{"formula": "BaAg2SbSe4", "sg": "No. 23", "xc": "HSE06", "calculated band gap [eV]": 0.18}
{"formula": "SrMoF5", "sg": "No. 15", "xc": "HSE06", "calculated band gap [eV]": 4.08}
{"formula": "Rb3Mg2Br2Cl5", "sg": "No. 139", "xc": "HSE06", "calculated band gap [eV]": 5.72}
{"formula": "AcNbVO6", "sg": "No. 5", "xc": "HSE06", "calculated band gap [eV]": 3.01}
{"formula": "Pd8Bi2Te", "sg": "No. 12", "xc": "HSE06", "calculated band gap [eV]": 0.00}
{"formula": "Cu2Se", "sg": "No. 12", "xc": "HSE06", "calculated band gap [eV]": 0.00, "experiment": "Cu2Se (phase not stated): band gap = 1.4 eV (300 K, indirect)"}
{"formula": "PaHSe", "sg": "P-6m2", "xc": "r²SCAN", "calculated band gap [eV]": 0.00}
{"formula": "Cs3NaV2Br9", "sg": "No. 12", "xc": "HSE06", "calculated band gap [eV]": 0.83}
{"formula": "Co2NbSe3", "sg": "No. 11", "xc": "HSE06", "calculated band gap [eV]": 0.16}
{"formula": "C2H6FeO6", "sg": "No. 14", "xc": "HSE06", "calculated band gap [eV]": 3.60}
{"formula": "KCaBr3", "sg": "No. 62", "xc": "HSE06", "calculated band gap [eV]": 5.98}
{"formula": "Na2LiNpO4", "sg": "P2/m", "xc": "HSE06", "calculated band gap [eV]": 3.33}
{"formula": "VP2O6", "sg": "C2/c", "xc": "HSE06", "calculated band gap [eV]": 4.16}
{"formula": "RbBaUSe4", "sg": "No. 107", "xc": "HSE06", "calculated band gap [eV]": 1.55}
{"formula": "Rb3NdTb2Se6", "sg": "No. 12", "xc": "HSE06", "remark": "4f levels left out", "calculated band gap [eV]": 2.67}
{"formula": "Y5PtSb2", "sg": "Pnma", "xc": "r2SCAN+rVV10", "calculated band gap [eV]": 0.00}
{"formula": "Rb4Mg2PbSn", "sg": "No. 38", "xc": "HSE06", "calculated band gap [eV]": 0.24}
{"formula": "CrGe2F6", "sg": "No. 15", "xc": "HSE06", "calculated band gap [eV]": 4.20}
{"formula": "Li2UTi2S6", "sg": "C2/m", "xc": "HSE06", "calculated band gap [eV]": 0.90}
{"formula": "KInF3", "sg": "No. 12", "xc": "r²SCAN", "calculated band gap [eV]": 3.19}
{"formula": "C12H7BrN2O2S", "sg": "No. 2", "xc": "HSE06", "calculated band gap [eV]": 3.30}
{"formula": "NiInHfS3", "sg": "No. 2", "xc": "HSE06", "calculated band gap [eV]": 1.15}
{"formula": "Rb2Sc2NpS6", "sg": "No. 12", "xc": "HSE06", "calculated band gap [eV]": 2.92}
{"formula": "C24H30Fe4O14", "sg": "No. 2", "xc": "HSE06", "calculated band gap [eV]": 1.62}